Simulation summary

[GGA-PBEsol] Cu2ScGaO4 in R-3m, rhombohedral, 1 + 1 superlattice: CBM effective mass = 0.48 mₑ
[GFN1-xTB (tight binding)] 3C-SiC in F-43m, +4.5% biaxial strain in the (110) plane, other dimensions held: CBM effective mass = 0.45 mₑ; vs measured: unstrained SiC (zincblende, F-43m): electron mass = 0.31 m_e
[GGA-PBEsol] ZrSiC2 in R3m, rhombohedral: CBM effective mass = 0.49 mₑ
[LDA] ordered Na0.25Li1.75Se in P-43m, cubic: CBM effective mass = 0.39 mₑ
[GGA-PBE] Ga2InN3 in P3m1, trigonal: CBM effective mass = 0.08 mₑ
[r²SCAN] ZnO in F-43m, cubic, +1% biaxial strain in the (001) plane: CBM effective mass = 0.18 mₑ; vs measured: unstrained ZnO (wurtzite, P63mc): electron mass = 0.24 m_e
[PBEsol+D3(BJ)] NaN3 in R-3m, +3% uniaxial strain along [11-20], other dimensions held: CBM effective mass = 1.47 mₑ
[PW91] HfSnO4 in I41md, tetragonal: CBM effective mass = 0.32 mₑ
[GGA-PBEsol] argutite (GeO2), at 6 GPa: CBM effective mass = 0.25 mₑ
[GGA-PBEsol] zinc-blende CdS in F-43m: CBM effective mass = 0.11 mₑ; vs measured: CdS (phase not stated): electron mass = 0.21 m_e (weighted average over directions)
[GGA-PBE] antifluorite Li2O, +1% biaxial strain in the (001) plane: CBM effective mass = 0.61 mₑ
[TASK] monoclinic ZrO2: CBM effective mass = 1.48 mₑ
[AM05] antifluorite Li2S in Fm-3m, cubic, +2.4% biaxial strain in the (111) plane: CBM effective mass = 0.41 mₑ
[revPBE] O3-NaRhO2 in R-3m, rhombohedral, -4.5% biaxial strain in the (0001) plane: CBM effective mass = 0.78 mₑ
[GGA-PBE] ordered In0.5Sc0.5N in P-4m2, tetragonal: CBM effective mass = 0.27 mₑ
[GGA-PBE] HGaO2 in Pnnm, orthorhombic, on the lattice of HAlO2: CBM effective mass = 0.34 mₑ
[GGA-PBEsol] rocksalt MgO, at 1.5 GPa: CBM effective mass = 0.35 mₑ
[GGA-PBEsol] GaAl2BN4 in I-42m, +1.6% biaxial strain in the (100) plane, other dimensions held: CBM effective mass = 0.40 mₑ
[GGA-PBEsol] cubic Rb2S: CBM effective mass = 0.33 mₑ
[GGA-PBEsol] antifluorite Na2Se, at 1 GPa: CBM effective mass = 0.23 mₑ
[GGA-PBEsol] CaCdC2O6 in R-3: CBM effective mass = 0.85 mₑ
[LDA] rocksalt CaO in Fm-3m, cubic, at 12 GPa: CBM effective mass = 0.50 mₑ; vs measured: CaO (phase not stated) at ambient pressure: electron mass = 0.5 m_e (700 K, Hall mobility)
[vdW-DF-C09] HfPtSi in F-43m, cubic, +1.2% biaxial strain in the (001) plane (remark: doubtful): CBM effective mass = 1.10 mₑ
[GGA-PBE] B1 SrS: CBM effective mass = 0.41 mₑ
[r²SCAN] ordered In0.5Al0.5N in R3m, rhombohedral: CBM effective mass = 0.16 mₑ
[r²SCAN] Al2AsSb in P-4m2, at 1 GPa: CBM effective mass = 0.20 mₑ
[RPBE+D3] wurtzite BP in P63mc, hexagonal: CBM effective mass = 0.34 mₑ; vs measured: BP (zincblende, F-43m): electron mass = 0.67 m_e (300 K)
[GGA-PBEsol] scheelite-type CaMoO4 in I41/a, tetragonal: CBM effective mass = 2.67 mₑ
[GGA-PBEsol] AlB2N3 in I-4m2, tetragonal, +1.6% biaxial strain in the (001) plane, other dimensions held: CBM effective mass = 0.39 mₑ
[PBE+D3(BJ)] rocksalt BaTe in Fm-3m, cubic, +0.75% uniaxial strain along [110] (remark: doubtful): CBM effective mass = 0.37 mₑ
[GGA-PBEsol] YGaN2 in P-4m2, tetragonal, +1.5% biaxial strain in the (110) plane: CBM effective mass = 0.22 mₑ
[GGA-PBEsol] Ca2MgC3N6 in C2/m, monoclinic: CBM effective mass = 0.62 mₑ